Calculated properties

Calculations on trirutile Al₂TeO₆ with r2SCAN yield a ΔHf of -2.38 eV per atom.